[HSE06-D3(BJ)//r2SCAN+rVV10] otherwise clean Ge(001)-2×1, reaction CH3* + H* → CH4(g) (recombinative desorption) at neighbouring atoms of two dimers in one row (Ge-CH3 and Ge-H), 2.56 nm² cell (remark: r2SCAN+rVV10 missed its lab check on barriers): ΔE‡ = 2.76 eV, Eb,rev referenced to the adsorbed products = 2.15 eV
[RPBE//r2SCAN+rVV10] α-Al2O3(0001) hydroxylated to 15.3 bridging OH/nm², reaction O-H* + PCl3 → O-PCl2* + HCl (first ligand exchange), simulation box cross-sectional area: 1.37 nm2 (remark: r2SCAN+rVV10 missed its lab check on barriers): forward barrier from the adsorbed state = 0.88 eV, E(TS) − E(separated reactants) = 1.09 eV, reverse activation barrier Ea,r with respect to the adsorbed products = 0.93 eV, overall activation energy (maximum energy increase from any state to any later state, including desorption) = 1.09 eV
[r2SCAN+rVV10] otherwise uncovered GaP(110), reaction PH3(g) + CH3* → PH2* + CH4(g) (exchange with a surface group; the molecule's H atom bonds to the surface group's C atom, and the rest of the molecule stays on the surface) at a surface Ga atom, with H bonded to a neighboring P, cell area 1.25 nm² (remark: not checked against measurements): forward barrier from the adsorbed state = 1.13 eV, E(TS) − E(separated reactants) = 0.18 eV, reverse activation barrier Ea,r with respect to the adsorbed products = 1.12 eV
[HSE06-D3(BJ)//r2SCAN+rVV10 with a CCSD(T) cluster correction] H-Si(111) surface with each top Si atom singly terminated, etch step (*Si)3SiH + Br(g) → (*Si)3Si• + HBr(g) (Br• taking H), simulation box with 1.15 nm² in-plane area (remark: this method missed its lab check on barriers; a barrierless path may exist; semilocal DFT tends to lower or remove radicals' barriers; the saddle may be that of another motion): Ea from the start of the path = 0.00 eV
[HSE06-D3(BJ)//r2SCAN+rVV10] α-cristobalite SiO2(101) with a single-silanol density of 4.9 nm⁻², reaction O-H* + Al(OiPr)3 → O-Al(OiPr)2* + iPrOH (first ligand exchange), simulation box cross-sectional area: 1.63 nm2 (remark: r2SCAN+rVV10 missed its lab check on barriers): forward barrier from the adsorbed state = 0.24 eV, E(TS) − E(separated reactants) = -1.94 eV, reverse activation barrier Ea,r with respect to the adsorbed products = 0.75 eV, overall activation energy (maximum energy increase from any state to any later state, including desorption) = 0.96 eV
[r2SCAN+rVV10] hydrogen-passivated (2×1) reconstruction of the germanium (001) surface, outside the reaction site, reaction GeCl4(g) → GeCl3* + Cl* (dissociative adsorption; GeCl3 goes to the Sn atom and Cl to the Ge atom) at neighbouring atoms of two dimers in one row (bare Ge and bare Sn), slab model with a 2.56 nm² lateral cell (remark: this method missed its lab check on barriers; a lower path may exist): Ea (relative to the adsorbed state) = 0.34 eV, apparent barrier referenced to separated reactants = -0.14 eV, reverse reaction barrier = 2.26 eV, energetic span of the reaction path (largest rise from any state to a later one) = 0.34 eV
[r2SCAN+rVV10] β-Si3N4(0001) with 6.0 NH2 and 6.0 NH per nm², etch step (*N)ZrF3 + HF(g) → *NH + ZrF4(g) (HF breaking the last Zr-N back bond; once the site has reacted with 2 HF; Zr in place of the reacting Si atom; the site also has a dative bond to *NH2), 1.50 nm² cell (remark: this method missed its lab check on barriers): forward barrier from the adsorbed state = 1.04 eV
[HSE06-D3(BJ)//r2SCAN+rVV10] OH-on-Ga, H-on-As terminated GaAs(110) at one adsorbate per top atom, etch step *Ga + *OH + HF(g) + NH3(g) → *Ga-F + H2O(g) + NH3(g) (HF turning OH into H2O, with NH3 as the proton's relay), periodic surface cell, 1.35 nm² in area (remark: not checked against measurements; a lower path may exist; the surface is metastable, as it has a lower form): activation energy Ea, referenced to the adsorbed state = 0.27 eV, energy of the TS referenced to the separated reactants = -1.03 eV, reverse barrier height referenced to the adsorbed products = 0.47 eV, overall energy barrier, desorption included (largest energy rise from any state to any later state) = 1.15 eV
[rev-vdW-DF2//r2SCAN+rVV10] H-covered In0.5Ga0.5P(001), 2×2 reconstructed, reaction SiH4(g) + H* → SiH3* + H2(g) (exchange with a surface group; the molecule's H atom bonds to the surface group's H atom, and the rest of the molecule stays on the surface) at a surface P atom, dimers with one H each, 1.28 nm² simulation cell (remark: not checked against measurements; one random arrangement of the alloy): Ea (relative to the adsorbed state) = 1.32 eV, apparent barrier referenced to separated reactants = 1.06 eV, overall activation energy, largest rise from any state to a later one, with desorption included = 1.32 eV
[PBE0-D3(BJ) on r2SCAN+rVV10 geometries] borophosphosilicate glass with three B and two P to 14 Si (modelled as Si28B6P4O75), reaction P=O + HCl → P(Cl)-OH of one molecule with one P=O bond, mean over 2 typical bonds (remark: barely checked against measurements; the glass is a bond-switching model; probably about 0.2 eV too low, to judge by coupled cluster on molecules; many such bonds gave no path; the molecule may have easier ways to react): activation energy Ea from the lowest-energy pre-reaction state at the bond = 1.35 eV
[r2SCAN on r2SCAN+rVV10 geometries] Nb2O5 in the amorphous state, reaction Nb-O + NH3 → Nb-NH2 + H-O of one molecule with one Nb-O bond, for one 3.39 Å Nb–O bond chosen for its low-energy transition state, attacked Nb coordinated by 5 O, leaving O by 2 Nb, Nb–O–Nb angles 113° and 134° to that bond (remark: barely checked against measurements; a learned potential made the glass; other bonds change too; probably about 0.2 eV too low, to judge by coupled cluster on molecules; the search is unsure in glasses with a metal; includes the molecule's move from another atom, where it may react more easily; the attacked bond doesn't fully break): activation energy Ea from the lowest-energy pre-reaction state at the bond = 0.99 eV
[HSE06-D3(BJ)//r2SCAN+rVV10] ZnF2(110) surface with one added formula unit of ZnF2, ligand transfer F* + BCl3 → Cl* + BFCl2, which hands Cl to the added Zn atom (originally bonded to 5 F), periodic surface cell, 1.65 nm² in area (remark: r2SCAN+rVV10 missed its lab check on barriers): activation energy Ea, referenced to the adsorbed state = 0.18 eV, energy of the TS referenced to the separated reactants = -1.36 eV, reverse barrier height referenced to the adsorbed products = 0.12 eV